DFT results

optB88-vdW//rev-vdW-DF2 run on hydrogenation of the surface acac ligand to Hacac* by N₂H₄*, leaving NH₂NH*, on Rh(111), Hacac: acetylacetone (enol), acac: acetylacetonate (remark: the same calculation in rev-vdW-DF2 missed its lab check; a lower minimum lies just before the saddle) finished: activation barrier from the separately adsorbed reactants = 0.29 eV
RPBE//rev-vdW-DF2 run on the reaction CHC* + O* → C2* + OH* on Ir(111) finished: activation barrier from the separately adsorbed reactants = 1.64 eV